With PBE, we obtain for Tb2Cu5Zn2 (Cmc2_1, #36) (without spin polarization) (remark: 4f levels left out) a computed bandgap energy of 0.00 eV. With r²SCAN, we obtain for Au4In7 (P-43m, #215) a computed bandgap energy of 0.00 eV. Calculations on CaVO2 (R-3m) with r²SCAN yield a computed bandgap energy of 1.96 eV. Calculations on Rb2LiInF6 (Fm-3m) with HSE06 yield a computed bandgap energy of 7.84 eV. With DD-r2SCANH, we obtain for beta-V2O5 a computed bandgap energy of 3.14 eV. Experimentally, V2O5 (Pmmn) has a band gap of 2.3 eV. Calculations on CaCd2As2 (P-3m1, #164) with PBE yield a computed bandgap energy of 0.21 eV. Calculations on CoHf2SbTe2 (R3m, #160) with HSE06 yield a computed bandgap energy of 0.48 eV. With PBE, we obtain for ScUTe3 (Cmcm) a computed bandgap energy of 0.16 eV. Calculations on Ra2BaWO6 (C2/m, #12) with HSE06 yield a computed bandgap energy of 3.96 eV. With r2SCAN+rVV10, we obtain for AcAuUO6 (I-4, #82) a computed bandgap energy of 1.87 eV. Calculations on Sr2OsH6 (Fm-3m, #225) with GW (G0W0@HSE06) yield a computed bandgap energy of 4.51 eV. With HSE06, we obtain for Li2ZnSiO4 (Pc, #7) a computed bandgap energy of 5.93 eV.